Relaxed structures from a DFT study of these cases:
- an O vacancy with added 2 H near the interface of La-doped HfO2/SiO2 on Si(001)
- an O vacancy near the interface of La-doped HfO2/SiO2 on Si(001)

They can include metastable forms and reference structures, such as a clean host or a free molecule. Learned potentials proposed many of the starting structures, and made any amorphous part.

A periodic cell (H6Hf29La4O127Si122, charge +1, net moment 1 μB), relaxed in r2SCAN:
288
Lattice="10.8885 0 0 0 10.8885 0 -0.2157 0.2866 38.3443" pbc="T T T"
Si 7.378 1.476 0.154
Si 6.445 6.57 0.337
Si 3.585 9.457 0.324
Si 9.269 3.94 0.498
Si 4.328 4.318 0.536
Si 1.684 6.997 0.492
Si 9.993 10.02 0.507
Si 0.728 0.938 0.631
Si 5.561 2.6 1.516
Si 5.349 8.299 1.534
Si 8.03 5.484 1.722
Si 0.015 8.185 1.666
Si 2.533 0.016 1.805
Si 8.28 0.062 1.794
Si 10.787 2.758 1.834
Si 2.809 5.499 1.875
Si 4.067 1.397 2.959
Si 9.465 6.857 3.001
Si 6.758 9.576 2.967
Si 6.75 4.034 3.059
Si 1.341 4.126 3.096
Si 4.114 6.961 3.124
Si 1.279 9.509 3.187
Si 9.466 1.458 3.253
Si 5.394 0.037 4.361
Si 2.724 2.749 4.398
Si 5.426 5.481 4.406
Si 10.829 5.504 4.398
Si 8.109 8.215 4.369
Si 10.838 0.034 4.51
Si 8.078 2.794 4.535
Si 2.692 8.208 4.509
Si 1.359 1.401 5.804
Si 6.71 1.388 5.807
Si 4.036 4.143 5.767
Si 9.49 4.164 5.81
Si 1.3 6.834 5.805
Si 6.795 6.836 5.771
Si 4.063 9.596 5.799
Si 9.444 9.557 5.793
Si -0.034 2.779 7.134
Si 5.37 2.78 7.148
Si 2.667 5.472 7.143
Si 5.416 8.203 7.126
Si 10.829 8.217 7.144
Si 8.099 10.92 7.143
Si 8.14 5.511 7.172
Si 2.705 10.936 7.174
Si 4.029 1.43 8.532
Si 9.47 1.409 8.481
Si 1.315 4.126 8.513
Si 6.755 4.133 8.502
Si 4.037 6.848 8.486
Si 9.491 6.873 8.527
Si 1.317 9.57 8.511
Si 6.757 9.567 8.509
Si -0.029 0.086 9.844
Si 8.088 2.742 9.853
Si 2.646 2.764 9.879
Si -0.028 5.509 9.855
Si 5.393 5.498 9.859
Si 2.675 8.188 9.861
Si 8.117 8.222 9.866
Si 5.418 10.96 9.852
Si 9.483 4.115 11.143
Si 4.02 4.12 11.205
Si 6.758 6.859 11.223
Si 4.048 9.595 11.165
Si 9.48 9.625 11.171
Si 1.301 1.429 11.276
Si 6.723 1.42 11.287
Si 1.333 6.826 11.262
Si 8.121 5.421 12.495
Si -0.043 8.28 12.502
Si 5.396 8.268 12.533
Si 5.29 2.772 12.64
Si 10.795 2.829 12.588
Si 2.683 5.407 12.623
Si 2.73 10.939 12.556
Si 8.152 10.955 12.582
Si 9.494 6.837 13.752
Si 6.725 4.136 13.913
Si 4.06 6.864 13.858
Si 1.339 9.62 13.882
Si 6.767 9.614 13.927
Si 9.456 1.472 13.969
Si 3.924 1.412 14.098
Si 1.307 4.049 14.068
Si 0.344 0.46 15.096
Si 0.238 5.853 15.108
Si 7.915 7.921 15.065
Si 2.503 8.02 15.143
Si 5.64 5.777 15.187
Si 5.639 0.297 15.28
Si 7.814 2.572 15.277
Si 2.012 2.169 15.411
O 1.361 6.941 15.623
O 6.776 6.895 15.66
O 6.729 1.429 15.785
H 5.015 5.22 16.416
O 8.798 8.425 16.368
H -0.067 10.856 16.431
O 10.418 5.454 16.54
O 8.364 3.334 16.636
O 3.205 8.533 16.556
O 5.067 10.467 16.659
O 2.092 2.346 17.11
Si 3.821 9.762 17.376
O 2.662 10.794 17.761
Si 8.879 8.369 17.947
O 7.215 5.344 18.044
Si 8.143 4.005 18.07
Si 10.48 5.697 18.1
Si 1.951 1.248 18.306
O 9.905 7.19 18.54
O 9.398 9.797 18.463
O 0.398 0.86 18.645
O 7.46 7.977 18.628
O 9.559 4.517 18.737
O 1.076 5.662 18.748
O 4.349 9.2 18.843
O 7.434 2.92 19.02
Si 6.888 6.518 19.113
O 5.26 6.682 19.181
Si 10.27 10.765 19.416
O 2.619 1.652 19.749
O 5.606 1.141 19.816
Si 4.331 7.853 19.774
Si 2.005 5.853 20.032
O 2.831 7.255 20.043
O 3.109 4.686 20.111
Si 6.479 2.42 20.197
O 0.224 9.658 20.324
O 9.32 0.719 20.384
O 5.53 3.711 20.643
O 7.539 6.222 20.559
Hf 4.641 10.684 20.921
O 2.774 9.892 20.988
O 5.071 8.52 21.081
O 0.612 3.202 21.262
Si 4.195 4.398 21.274
H 9.604 4.924 21.363
O 0.987 5.801 21.364
La 9.758 7.579 21.351
O 7.394 2.27 21.546
O 8.384 9.31 21.593
Si 1.296 9.899 21.557
Hf 2.16 2.036 21.655
Si 0.043 4.516 21.928
Hf 8.276 0.446 22.023
O 4.785 5.706 22.028
O 6.247 10.627 22.158
O 1.001 0.458 22.26
O 3.897 0.98 22.328
O 3.438 3.506 22.376
La 7.192 4.677 22.427
Hf 6.654 8.61 22.451
O 0.881 8.732 22.567
H 2.299 7.379 22.709
O 7.622 6.931 23.042
O 9.511 0.72 23.489
O 10.633 4.32 23.484
O 2.502 7.095 23.612
O 10.035 7.347 23.63
Hf 4.454 6.473 23.915
O 1.993 2.066 23.976
O 5.201 8.25 23.963
O 5.788 2.6 24.085
Hf 4.021 1.72 24.228
O 7.503 9.324 24.233
Hf 0.366 0.963 24.414
O 6.045 5.224 24.399
Hf 0.735 8.121 24.614
Hf 8.46 7.517 24.864
O 1.226 10.153 25.03
O 4.22 10.845 25.152
O 0.727 6.15 25.362
Hf 10.621 4.425 25.511
Hf 5.939 9.639 25.53
O 8.869 5.598 25.59
O 10.356 2.307 25.674
Hf 5.962 3.715 25.759
O 3.996 6.042 25.795
O 9.856 8.556 25.942
O 4.223 2.722 26.219
O 2.017 8.078 26.288
O 7.018 7.922 26.434
O 7.664 3.087 26.486
Hf 2.759 9.959 26.605
O 4.527 8.751 26.729
O 1.431 4.167 26.772
Hf 2.188 6.084 26.787
O 6.801 10.903 26.787
O 1.842 0.906 27.094
O 6.29 5.237 27.189
Hf 9.176 2.07 27.444
Hf 5.271 6.98 27.351
O 9.856 4.169 27.539
Hf 8.258 5.421 27.597
O 9.786 11.025 27.579
Hf 9.037 9.036 27.844
Hf 3.317 2.01 27.936
O 4.168 10.962 28.026
O 9.005 7.073 28.236
O 3.703 6.037 28.286
O 0.976 6.229 28.423
O 1.872 9.564 28.492
Hf 6.226 0.393 28.654
O -0.118 2.23 28.772
Hf 0.713 4.12 28.814
Hf 0.51 0.269 28.996
O 7.703 1.854 28.997
O 2.546 3.44 29.149
O 7.548 9.665 29.114
O 5.127 2.168 29.157
O 5.783 7.254 29.258
O 10.43 9.224 29.297
O 8.024 4.77 29.522
O 2.373 0.967 29.697
Hf 1.191 7.789 29.756
O 3.255 8.03 29.974
Hf 3.333 10.052 30.037
Hf 6.763 3.317 30.249
O 5.342 10.204 30.203
Hf 4.142 6.168 30.251
O 5.16 4.456 30.552
Hf 6.534 8.584 30.649
O -0.052 4.645 30.675
O 2.181 5.76 30.82
O 8.166 7.554 30.855
O -0.05 0.566 31.019
O 10.676 7.186 30.983
Hf 9.111 5.844 31.053
O 1.451 9.258 31.247
La 3.63 2.332 31.264
O 6.155 1.997 31.713
O 1.204 2.908 31.75
Si 1.374 4.668 31.821
O 5.206 7.364 31.751
O 7.913 4.189 31.939
La 9.818 9.107 31.875
O 3.4 10.837 31.924
Si 0.095 1.745 32.129
O 9.465 2.235 32.326
O 7.298 9.549 32.456
O 2.987 4.309 32.558
O 9.258 6.442 33.017
Si 8.552 3.285 33.147
Hf 2.319 9.636 33.12
O 0.702 5.255 33.155
Si 6.065 1.929 33.344
Si 4.695 7.389 33.316
O 3.158 7.868 33.314
O 0.601 1.216 33.597
O 4.843 3.003 33.645
O 5.802 0.409 33.812
Si 4.007 4.433 33.825
O 4.857 5.823 33.767
O 0.296 9.654 33.855
Si 6.534 9.819 33.886
O 7.418 2.504 33.987
Si 10.204 5.543 33.953
O 5.554 8.525 34.091
O 9.449 4.116 34.174
O 3.093 10.587 34.657
Si 0.068 11.034 34.747
O 9.45 0.526 35.196
O 3.261 4.431 35.216
O 7.459 9.856 35.214
O 10.554 6.151 35.381
Si 2.64 0.373 36.038
O 2.773 1.991 35.978
O 1.015 10.974 36.048
Si 8.3 10.812 36.235
Si 2.525 3.54 36.346
O 0.979 4.028 36.353
Si 0.14 5.377 36.728
O 7.298 0.964 37.006
O 9.133 9.969 37.338
O 3.484 10.63 37.268
H 6.868 7.373 37.441
O 1.028 6.448 37.509
O 9.723 4.968 37.553
H 0.887 1.76 37.655
O 3.208 3.874 37.741
O 8.061 3.091 38.198
O 5.115 5.721 38.198
O 2.442 8.46 38.24

A periodic cell (H6Hf29La4O127Si122, charge +2), relaxed in r2SCAN:
288
Lattice="10.8885 0 0 0 10.8885 0 -0.2157 0.2866 38.3443" pbc="T T T"
Si 7.333 1.464 0.162
Si 6.387 6.552 0.316
Si 3.551 9.435 0.295
Si 9.225 3.934 0.47
Si 4.276 4.294 0.54
Si 1.644 6.98 0.51
Si 9.929 9.996 0.522
Si 0.662 0.924 0.604
Si 5.53 2.601 1.527
Si 5.313 8.294 1.522
Si 7.991 5.485 1.699
Si 10.868 8.182 1.679
Si 2.498 0.024 1.759
Si 8.239 0.067 1.812
Si 10.749 2.761 1.813
Si 2.777 5.493 1.889
Si 4.02 1.402 2.948
Si 9.419 6.859 2.996
Si 6.712 9.58 2.967
Si 6.72 4.048 3.057
Si 1.296 4.128 3.094
Si 4.082 6.969 3.123
Si 1.254 9.529 3.171
Si 9.434 1.476 3.251
Si 5.353 0.052 4.358
Si 2.689 2.762 4.396
Si 5.401 5.5 4.408
Si 10.791 5.517 4.396
Si 8.074 8.23 4.368
Si 10.815 0.056 4.505
Si 8.051 2.816 4.537
Si 2.663 8.232 4.504
Si 1.328 1.425 5.809
Si 6.674 1.411 5.801
Si 4.003 4.165 5.763
Si 9.457 4.189 5.817
Si 1.264 6.86 5.797
Si 6.764 6.86 5.778
Si 4.028 9.62 5.803
Si 9.415 9.581 5.785
Si 8.073 0.064 7.139
Si 5.343 2.812 7.15
Si 10.829 2.812 7.14
Si 2.64 5.506 7.139
Si 5.39 8.237 7.131
Si 10.802 8.25 7.145
Si 2.679 0.08 7.183
Si 8.115 5.544 7.184
Si 9.44 1.447 8.483
Si 4.003 1.469 8.542
Si 1.289 4.167 8.516
Si 6.724 4.17 8.509
Si 4.009 6.885 8.488
Si 9.467 6.914 8.538
Si 1.287 9.608 8.517
Si 6.73 9.609 8.512
Si -0.056 0.132 9.853
Si 5.399 0.118 9.866
Si 2.624 2.817 9.893
Si 8.066 2.788 9.864
Si 5.367 5.544 9.87
Si -0.045 5.555 9.87
Si 2.657 8.236 9.87
Si 8.094 8.274 9.879
Si 3.994 4.179 11.225
Si 9.461 4.164 11.155
Si 6.732 6.912 11.234
Si 4.029 9.645 11.18
Si 9.451 9.686 11.188
Si 1.274 1.481 11.285
Si 6.702 1.473 11.303
Si 1.319 6.88 11.275
Si 8.104 5.48 12.51
Si -0.061 8.344 12.507
Si 2.713 0.11 12.572
Si 8.134 0.134 12.62
Si 10.77 2.886 12.615
Si 5.379 8.326 12.564
Si 5.271 2.836 12.659
Si 2.677 5.478 12.66
Si 9.48 6.905 13.756
Si 6.704 4.208 13.932
Si 4.055 6.937 13.915
Si 1.309 9.688 13.891
Si 9.434 1.545 14.021
Si 6.747 9.679 13.962
Si 3.91 1.476 14.114
Si 1.282 4.121 14.087
Si 0.329 0.524 15.129
Si 0.213 5.929 15.129
Si 7.935 8.004 15.094
Si 5.659 5.856 15.235
Si 2.476 8.108 15.173
Si 5.617 0.369 15.317
Si 7.781 2.665 15.329
Si 1.996 2.247 15.433
O 1.342 7.013 15.633
O 6.83 6.946 15.708
O 6.704 1.508 15.819
O 8.862 8.55 16.359
H 5.066 5.294 16.477
H -0.056 10.911 16.468
O 10.377 5.562 16.563
O 3.137 8.66 16.583
O 8.27 3.47 16.696
O 5.036 10.552 16.692
O 2.071 2.455 17.122
Si 3.786 9.862 17.422
O 2.652 10.922 17.815
Si 8.858 8.499 17.945
Si 10.465 5.817 18.12
Si 8.143 4.081 18.167
Si 1.933 1.377 18.338
O 7.206 5.405 18.302
O 7.377 8.121 18.477
O 9.343 9.921 18.53
O 0.363 0.992 18.646
O 9.841 7.292 18.57
O 9.587 4.603 18.771
O 1.06 5.804 18.76
O 4.317 9.266 18.857
O 7.567 2.926 19.134
Si 6.806 6.741 19.123
O 5.183 6.794 19.126
Si 10.306 10.843 19.445
O 2.546 1.831 19.785
Si 4.263 7.937 19.801
O 5.715 1.068 19.866
O 3.239 4.799 19.933
Si 2.039 5.866 20.033
O 2.778 7.321 20.105
O 0.329 9.722 20.237
Si 6.565 2.361 20.255
O 9.488 0.815 20.539
O 5.568 3.634 20.607
O 7.375 6.746 20.654
H 10.577 2.369 20.813
O 2.87 10.043 20.914
Si 4.249 4.43 21.145
O 5.095 8.55 21.085
Hf 4.773 10.686 21.064
O 0.342 3.009 21.19
O 1.032 5.542 21.335
La 9.988 7.579 21.375
Si 1.4 9.91 21.482
O 7.451 2.205 21.625
O 8.571 9.318 21.618
Si 10.62 4.507 21.736
Hf 2.304 1.994 21.765
O 4.949 5.68 21.911
Hf 8.382 0.405 22.172
O 3.353 3.647 22.219
La 7.32 4.764 22.238
O 6.388 10.491 22.239
O 1.076 0.398 22.303
Hf 6.838 8.421 22.297
O 3.956 1.013 22.439
O 1.042 8.636 22.365
O 7.918 6.862 23.033
H 10.25 2.986 23.371
O 10.553 3.916 23.45
O 2.773 6.986 23.495
O 9.68 0.863 23.556
O 10.3 7.315 23.669
Hf 4.541 6.337 23.824
O 2.018 2.084 23.928
O 5.455 8.05 23.855
O 5.729 2.284 24.194
O 6.226 4.995 24.223
O 7.667 9.222 24.181
Hf 1.225 7.838 24.319
Hf 0.59 0.814 24.535
Hf 3.974 1.519 24.559
Hf 8.708 7.5 24.884
O 1.447 9.899 24.875
O 1.003 5.824 25.133
O 4.451 10.57 25.108
Hf 6.097 9.378 25.472
Hf -0.143 4.275 25.632
Hf 6.139 3.591 25.658
O 9.105 5.578 25.652
O 4.179 5.818 25.744
O 10.543 2.192 25.773
O 9.755 8.66 26.09
O 2.103 7.867 26.236
O 2.368 0.931 26.342
O 4.405 2.704 26.322
O 7.847 2.901 26.316
O 7.077 7.635 26.339
Hf 2.879 9.761 26.523
O 4.606 8.522 26.645
Hf 2.334 5.897 26.701
O 1.52 4.015 26.858
O 7.033 10.391 26.981
O 6.449 5.059 27.188
Hf 5.359 6.769 27.317
Hf 9.252 2.051 27.52
O 9.95 4.129 27.616
Hf 8.382 5.456 27.604
O 9.813 11.022 27.699
Hf 8.862 9.127 27.819
Hf 3.398 1.874 27.881
O 4.202 10.782 27.986
O 3.774 5.814 28.224
O 1.017 6.146 28.307
O 8.977 7.13 28.307
O 1.738 9.613 28.305
Hf 6.24 0.23 28.729
O -0.009 2.168 28.849
Hf 0.867 4.096 28.933
O 7.688 1.794 28.958
O 2.65 3.255 29.117
O 5.128 2.007 29.162
O 5.723 7.186 29.246
O 10.282 9.212 29.349
Hf 0.383 11.075 29.261
O 7.573 9.683 29.424
O 2.325 0.842 29.549
O 8.055 4.691 29.502
Hf 0.973 7.814 29.489
O 3.036 7.865 29.79
Hf 3.236 9.917 29.955
Hf 6.75 3.265 30.22
Hf 4.051 6.069 30.186
O 5.239 10.059 30.205
O 5.138 4.388 30.501
O 2.138 5.293 30.629
O -0.137 4.487 30.738
Hf 6.463 8.474 30.71
O 10.683 7.077 30.86
O 8.072 7.406 30.902
Hf 9.095 5.734 31.036
O 1.398 9.305 31.042
O 10.695 0.495 31.199
La 3.612 2.269 31.215
O 6.149 1.953 31.701
O 5.018 7.304 31.719
O 1.181 2.761 31.786
O 3.318 10.798 31.828
Si 1.318 4.494 31.852
La 9.697 8.932 31.891
O 7.836 4.186 31.954
Si 0.012 1.703 32.261
O 9.426 2.293 32.412
O 7.226 9.426 32.516
O 2.919 4.227 32.611
O 9.321 6.497 32.99
Hf 2.218 9.634 33.033
Si 8.466 3.319 33.198
O 0.655 5.144 33.163
Si 6.028 1.887 33.333
Si 4.533 7.348 33.295
O 2.995 7.841 33.251
O 4.807 2.957 33.621
O 0.515 1.2 33.723
O 5.751 0.365 33.79
O 4.735 5.799 33.775
O 0.223 9.616 33.799
Si 3.952 4.368 33.851
Si 6.426 9.751 33.914
O 7.355 2.486 34.013
Si 10.186 5.553 33.961
O 5.385 8.495 34.066
O 9.31 4.204 34.223
O 2.981 10.562 34.583
Si -0.017 10.935 34.783
O 9.355 0.391 35.217
O 3.272 4.342 35.274
O 7.308 9.781 35.273
O 10.582 6.161 35.376
Si 2.564 0.296 36.009
O 2.669 1.917 35.997
O 0.949 10.834 36.07
Si 8.191 10.73 36.269
Si 2.475 3.472 36.377
O 0.943 4.004 36.351
Si 0.114 5.358 36.727
O 7.228 0.928 37.027
O 3.454 10.549 37.203
H 6.798 7.35 37.413
O 9.023 9.9 37.383
O 9.67 4.952 37.513
O 0.989 6.408 37.546
H 0.77 1.732 37.608
O 3.139 3.798 37.786
O 8.018 3.074 38.187
O 5.05 5.702 38.189
O 2.399 8.437 38.248

A periodic cell (H6Hf29La4O127Si122, charge +2), relaxed in r2SCAN:
288
Lattice="10.8885 0 0 0 10.8885 0 -0.2157 0.2866 38.3443" pbc="T T T"
Si 7.369 1.453 0.139
Si 6.395 6.539 0.316
Si 3.579 9.431 0.302
Si 9.263 3.921 0.457
Si 1.674 6.975 0.51
Si 9.964 9.992 0.513
Si 0.691 0.925 0.602
Si 4.289 4.284 0.567
Si 5.557 2.588 1.524
Si 5.33 8.282 1.53
Si 8.017 5.474 1.681
Si 0.001 8.174 1.674
Si 2.519 0.018 1.761
Si 8.261 0.053 1.797
Si 10.768 2.75 1.82
Si 2.793 5.492 1.907
Si 4.039 1.396 2.949
Si 6.743 4.041 3.049
Si 9.433 6.852 2.989
Si 6.73 9.574 2.965
Si 1.308 4.122 3.102
Si 4.096 6.967 3.137
Si 9.444 1.463 3.249
Si 1.268 9.523 3.17
Si 5.365 0.042 4.359
Si 2.701 2.752 4.398
Si 5.416 5.489 4.407
Si 10.796 5.51 4.399
Si 8.086 8.219 4.366
Si 10.823 0.044 4.504
Si 8.061 2.805 4.536
Si 2.671 8.227 4.511
Si 1.333 1.416 5.81
Si 6.68 1.403 5.802
Si 4.013 4.156 5.764
Si 9.462 4.18 5.819
Si 1.268 6.852 5.8
Si 6.772 6.851 5.779
Si 4.035 9.614 5.809
Si 9.421 9.571 5.787
Si 10.83 2.801 7.142
Si 2.642 5.494 7.141
Si 5.392 8.224 7.134
Si 8.074 10.94 7.141
Si 2.679 0.07 7.188
Si 5.344 2.799 7.154
Si 8.116 5.532 7.188
Si 10.802 8.237 7.151
Si 9.437 1.437 8.484
Si 3.999 1.46 8.548
Si 1.287 4.157 8.519
Si 6.721 4.159 8.514
Si 4.006 6.875 8.491
Si 9.463 6.903 8.544
Si 1.283 9.598 8.522
Si 6.728 9.598 8.516
Si 5.391 0.103 9.871
Si 10.823 0.121 9.857
Si 2.615 2.803 9.9
Si 8.059 2.772 9.868
Si -0.05 5.541 9.875
Si 5.357 5.528 9.873
Si 2.651 8.224 9.875
Si 8.086 8.26 9.886
Si 9.454 4.149 11.159
Si 3.982 4.166 11.232
Si 6.716 6.898 11.238
Si 4.016 9.635 11.189
Si 9.438 9.677 11.193
Si 1.261 1.467 11.293
Si 6.689 1.459 11.309
Si 1.31 6.868 11.281
Si 8.087 5.46 12.508
Si -0.071 8.336 12.509
Si 2.694 0.096 12.586
Si 8.115 0.118 12.63
Si 10.753 2.868 12.625
Si 5.358 8.308 12.571
Si 5.252 2.818 12.667
Si 2.66 5.461 12.67
Si 9.461 6.895 13.741
Si 6.686 4.188 13.934
Si 4.03 6.923 13.928
Si 1.291 9.674 13.909
Si 9.412 1.529 14.034
Si 6.72 9.662 13.968
Si 3.881 1.466 14.132
Si 1.262 4.105 14.099
Si 0.307 0.511 15.148
Si 0.177 5.912 15.121
Si 7.914 7.985 15.085
Si 5.641 5.837 15.234
Si 2.446 8.084 15.196
Si 5.58 0.343 15.329
Si 7.747 2.638 15.337
Si 1.967 2.239 15.468
O 1.303 6.992 15.647
O 6.815 6.924 15.704
O 6.673 1.478 15.823
O 8.846 8.532 16.348
H 5.047 5.272 16.475
O 10.296 5.535 16.529
H -0.09 10.892 16.481
O 3.106 8.63 16.611
O 8.208 3.435 16.714
O 4.989 10.533 16.706
O 2.031 2.454 17.161
Si 3.727 9.86 17.434
O 2.575 10.913 17.784
Si 8.831 8.471 17.931
Si 10.41 5.763 18.088
Si 8.062 4.056 18.179
O 7.131 5.387 18.294
Si 1.882 1.359 18.366
O 7.347 8.099 18.458
O 9.336 9.874 18.538
O 9.805 7.25 18.559
O 0.309 0.983 18.665
O 1.026 5.74 18.67
O 9.515 4.576 18.76
O 4.208 9.314 18.911
O 7.456 2.919 19.15
Si 6.733 6.733 19.097
O 5.112 6.826 19.071
Si 10.262 10.827 19.464
O 2.504 1.746 19.832
Si 4.184 7.937 19.791
O 5.593 1.064 19.909
O 3.163 4.777 19.932
Si 1.959 5.851 19.977
O 2.7 7.306 20.045
Si 6.458 2.351 20.279
O 0.298 9.717 20.272
O 9.412 0.784 20.537
O 7.285 6.728 20.635
O 5.488 3.647 20.652
H 10.54 2.428 20.849
O 5.027 8.521 21.077
Hf 4.643 10.672 21.115
O 0.311 3.049 21.228
Si 4.173 4.471 21.161
La 9.901 7.565 21.25
O 2.786 9.874 21.151
O 0.932 5.619 21.256
O 8.454 9.283 21.521
O 7.359 2.178 21.635
Si 1.271 9.921 21.597
Hf 2.23 2.081 21.806
Si 10.574 4.529 21.837
O 4.847 5.749 21.899
Hf 8.275 0.357 22.143
La 7.262 4.735 22.246
Hf 6.766 8.38 22.249
O 0.982 0.483 22.293
O 3.28 3.729 22.27
O 6.28 10.451 22.26
O 3.862 1.051 22.457
O 0.691 8.787 22.569
O 7.935 6.865 22.976
O 10.739 4.3 23.465
O 9.534 0.63 23.582
O 10.312 7.005 23.607
O 2.65 7.19 23.649
H 10.442 6.034 23.671
Hf 4.404 6.396 23.81
O 5.439 8.03 23.866
O 1.945 2.112 23.952
O 7.652 9.188 24.13
O 5.631 2.378 24.162
O 6.173 5.087 24.21
Hf 0.45 0.818 24.435
Hf 1.068 7.962 24.523
Hf 3.886 1.585 24.602
Hf 8.575 7.444 24.863
O 1.413 10.006 24.974
O 4.44 10.622 25.073
O 0.873 5.996 25.348
Hf 6.096 9.468 25.419
Hf -0.133 4.262 25.511
Hf 6.117 3.642 25.628
O 9.03 5.512 25.583
O 10.492 2.172 25.707
O 4.143 5.87 25.742
O 9.889 8.537 25.868
O 7.783 2.874 26.323
O 2.129 7.941 26.341
O 2.488 1.003 26.391
O 4.414 2.792 26.351
O 7.164 7.745 26.371
Hf 2.935 9.831 26.543
O 4.671 8.587 26.623
O 1.534 4.023 26.787
Hf 2.325 5.928 26.756
O 7.041 10.526 26.864
O 6.48 5.127 27.138
Hf 5.372 6.809 27.292
Hf 9.242 1.996 27.432
O 9.944 4.067 27.544
Hf 8.419 5.417 27.583
O 9.871 10.96 27.607
Hf 8.964 9.068 27.723
Hf 3.46 1.938 27.924
O 4.258 10.817 28.011
O 3.831 5.853 28.228
O 9.123 7.094 28.189
O 1.811 9.659 28.334
O 1.094 6.103 28.413
Hf 6.305 0.247 28.67
O -0.017 2.114 28.782
Hf 0.817 4.018 28.839
O 7.748 1.776 28.957
O 2.644 3.328 29.133
O 5.192 2.041 29.161
O 5.809 7.195 29.206
O 7.622 9.608 29.232
Hf 0.429 11.054 29.233
O 10.347 9.175 29.289
O 8.115 4.703 29.499
Hf 1.069 7.818 29.532
O 2.365 0.884 29.566
O 3.14 7.923 29.778
Hf 3.325 9.964 29.947
Hf 6.801 3.267 30.219
Hf 4.124 6.094 30.194
O 5.349 10.083 30.189
O 5.195 4.396 30.518
Hf 6.554 8.472 30.638
O -0.011 4.539 30.664
O 8.179 7.41 30.826
O 2.317 5.44 30.857
O -0.122 7.098 30.904
Hf 9.181 5.739 31.041
O 1.457 9.331 31.045
O -0.176 0.497 31.169
La 3.655 2.294 31.244
O 6.211 1.956 31.691
O 1.212 2.767 31.716
O 5.128 7.323 31.69
O 3.401 10.822 31.826
O 7.906 4.188 31.949
Si 1.389 4.507 31.869
La 9.775 8.931 31.916
Si 0.073 1.703 32.228
O 9.511 2.328 32.431
O 7.313 9.418 32.469
O 2.888 4.095 32.752
O 9.335 6.52 32.995
Hf 2.298 9.655 33.03
O 0.619 5.11 33.143
Si 8.515 3.325 33.206
O 3.091 7.872 33.223
Si 6.094 1.867 33.321
Si 4.618 7.346 33.259
O 4.883 2.941 33.624
O 0.605 1.18 33.677
O 4.764 5.78 33.702
O 5.821 0.339 33.757
O 0.302 9.608 33.806
Si 4.014 4.34 33.885
Si 6.515 9.733 33.874
O 7.422 2.456 34.004
Si 10.188 5.565 33.971
O 5.491 8.466 34.047
O 9.294 4.236 34.26
O 3.06 10.57 34.588
Si 0.06 10.944 34.767
O 9.434 0.411 35.199
O 7.406 9.78 35.228
O 3.451 4.349 35.363
O 10.617 6.177 35.375
Si 2.633 0.307 36.011
O 2.745 1.927 35.999
O 1.017 10.858 36.059
Si 8.262 10.737 36.24
O 1.025 4.029 36.276
Si 2.549 3.481 36.389
Si 0.172 5.352 36.709
O 7.283 0.922 36.998
O 3.504 10.55 37.214
H 6.792 7.342 37.407
O 9.084 9.905 37.36
O 9.743 4.908 37.5
O 1.038 6.397 37.542
H 0.796 1.742 37.608
O 3.114 3.785 37.846
O 8.049 3.067 38.175
O 5.054 5.69 38.198
O 2.424 8.437 38.248
